Simulation summary

We ran DFT-r2SCAN on ZnB3O7H3 in P2_1/c and found that its elastic constant C11 is 138 GPa, its elastic constant C12 is 53.1 GPa, its elastic constant C13 is 51.6 GPa, its elastic constant C22 is 94.7 GPa, its elastic constant C23 is 40.6 GPa and its elastic constant C33 is 109 GPa.
We ran DFT-r2SCAN on intermetallic Sr4Mg3Pd2 in C2/m and found that its elastic constant C11 is 33.7 GPa, its elastic constant C12 is 24.7 GPa, its elastic constant C13 is 13.6 GPa, its elastic constant C22 is 45.9 GPa, its elastic constant C23 is 19.2 GPa and its elastic constant C33 is 37.8 GPa.
We ran DFT-r2SCAN on intermetallic YCu4Al in Cmmm and found that its elastic constant C11 is 178 GPa, its elastic constant C12 is 78.8 GPa, its elastic constant C13 is 87.6 GPa, its elastic constant C22 is 193 GPa, its elastic constant C23 is 76.3 GPa and its elastic constant C33 is 209 GPa.
When Cu(NH3)2CO3 in P2_1/c is calculated with r²SCAN+rVV10, the elastic constant C11 is 49.5 GPa, the elastic constant C12 is 22.8 GPa, the elastic constant C13 is 22.2 GPa, the elastic constant C22 is 51.0 GPa, the elastic constant C23 is 24.5 GPa and the elastic constant C33 is 40.9 GPa.